Computed values

[r²SCAN+rVV10] HgZnSe₂ (R3m): net magnetization = 0.0 Bohr magnetons per atom